{"formula": "Cd2SPo", "sg": "I-42d, no. 122", "case": "Bi-on-Po substitution, 1 out of 8", "xc": "HSE06 hybrid DFT", "remark": "doubtful: it includes the strain energy of another functional's geometry", "substitutional energy [eV]": 1.8}
{"formula": "Pt4CuSe8", "sg": "R-3m, no. 166", "xc": "DFT (PBEsol)", "density of states within about 0.4 eV of the Fermi energy [states/eV per atom]": 0.264}
{"formula": "ScCl2Br", "sg": "C2/m, no. 12", "xc": "PET-MAD-S 1.6+D3(BJ) (machine-learned potential)", "E_form [eV per atom]": -2.4}
{"formula": "Au2In2SnBi", "sg": "Cm, no. 8", "xc": "DFT (PBEsol)", "computed electronic band gap [eV]": 0.0}
{"formula": "Co4ZrNbGe4", "sg": "Cmmm, no. 65", "xc": "DFT (PBEsol)", "E_form [eV per atom]": -0.4}
{"formula": "TiMo3Se8", "sg": "Pmm2, no. 25", "case": "As-on-Se substitution (site 3 of 4), 1 out of 16", "xc": "HSE06 hybrid DFT", "density of states within about 0.4 eV of the Fermi energy [states/eV per atom]": 0.329}
{"formula": "CaAuAl2", "sg": "Cmcm, no. 63", "case": "Pb-on-Al substitution, 1 out of 16", "xc": "PET-OMAD-S (machine-learned potential)", "substitutional energy [eV]": 0.5}
{"formula": "AgGa2Al3(010)", "sg": "C2/m, no. 12", "case": "slab thickness = 13.0 Å", "xc": "DFT-LDA", "electron work function [eV]": 4.2}
{"formula": "ordered Sc3Pt2Al0.5Ga0.5", "sg": "C2/m, no. 12", "xc": "DFT (PBEsol)", "atomic volume [Å3/atom]": 18}
{"formula": "ordered Hg0.4Zn0.6S0.8Se0.2", "sg": "I-4m2, no. 119", "xc": "PET-OMat-S (machine-learned potential)", "G_Hill [GPa]": 25.07, "E_VRH [GPa]": 65.71, "elastic constant C11 [GPa]": 97.57, "elastic constant C12 [GPa]": 26.71, "elastic constant C13 [GPa]": 48.09, "elastic constant C33 [GPa]": 79.77}
{"formula": "Rb4OBr2(100)", "sg": "I4/mmm, no. 139", "case": "slab thickness = 10.8 Å", "xc": "HSE03", "electron affinity [eV]": 1.4}
{"formula": "Zr2Ti2C3", "sg": "C2/m", "case": "(001) surface, 10.5 Å film", "xc": "r2SCAN meta-GGA", "average nearest-neighbor distance ⟨dNN⟩ [angstrom]": 2.134, "distance between the top and bottom atomic planes of the slab [angstrom]": 8.800, "minimum distance between any two atoms [angstrom]": 2.027}
{"formula": "Mg2TaN3(100)", "sg": "Cmc2_1, no. 36", "case": "slab thickness = 5.1 Å", "xc": "HSE06 hybrid DFT", "ionization energy [eV]": 5.2}
{"formula": "Sc2ZnO4", "sg": "R3m, no. 160", "case": "neutral Zn antisite on the Sc site (4-fold site), 28-atom cell, chemical potentials of the pure elements", "xc": "r2SCAN meta-GGA", "E_form [eV]": 6.9}
{"formula": "MgSc4PdCu2(11-20)", "sg": "R-3m, no. 166", "case": "slab thickness = 9.3 Å", "xc": "r²SCAN+D3(BJ)", "electron work function [eV]": 3.7}
{"formula": "NaAlPo2(101)", "sg": "I4/mcm, no. 140", "case": "slab thickness = 8.0 Å", "xc": "r2SCAN meta-GGA", "surface energy per unit area [J m⁻²]": 0.4}
{"formula": "Sr2H3B5O11", "sg": "C2, no. 5", "case": "neutral B vacancy (site 3 of 3), 42-atom supercell", "xc": "DFT (PBEsol)", "net spin magnetic moment per cell [μ_B]": 1, "largest local magnetic moment (spin contribution) [μ_B]": 0.509}
{"formula": "ScTiCu4Al2", "sg": "P4/mmm, no. 123", "case": "neutral Cu vacancy, 32-atom supercell", "xc": "r2SCAN meta-GGA", "mean radial displacement of the defect's first coordination shell (positive outward) [angstrom]": -0.026, "maximum host-atom displacement [angstrom]": 0.141}
{"formula": "CaMgGa2", "sg": "Fm-3m, no. 225", "xc": "PET-OMAD-S (machine-learned potential)", "G_Hill [GPa]": 18.82, "E_VRH [GPa]": 49.29, "elastic constant C11 [GPa]": 57.18, "elastic constant C12 [GPa]": 36.14, "elastic constant C44 [GPa]": 27.77, "Poisson's ratio from the Hill-averaged bulk and shear moduli": 0.310}
{"formula": "Rb2KMnF6", "sg": "I4/m, no. 87", "case": "S-on-F substitution (4-fold site), 1 out of 18", "xc": "WC", "remark": "doubtful: it includes the strain energy of another functional's geometry", "substitutional energy [eV]": 3.9}
{"formula": "Ga4BAs3Sb2", "sg": "R3m", "xc": "r²SCAN+SOC", "E_form [eV per atom]": -0.2}
{"formula": "Al6C3N2", "sg": "R-3m, no. 166", "case": "Pt-on-Al substitution (next to 1 C and 3 N), 1 out of 24", "xc": "SCAN+rVV10", "remark": "doubtful: the moment doesn't fit the electron count, so bands are partly filled on this k-mesh", "net spin magnetic moment per cell [μ_B]": 0.875, "largest local magnetic moment (spin contribution) [μ_B]": 0.406}
{"formula": "ordered Ga0.6Al0.4P(010)", "sg": "Imm2, no. 44", "case": "slab thickness = 9.6 Å", "xc": "HSEsol", "ionization energy [eV]": 6.1}
{"formula": "Mg6ZnIn2", "sg": "P-62m, no. 189", "case": "neutral In vacancy, 27-atom cell, chemical potentials of the pure elements", "xc": "vdW-DF2", "remark": "doubtful: it includes the strain energy of another functional's geometry", "E_form [eV]": 0.4}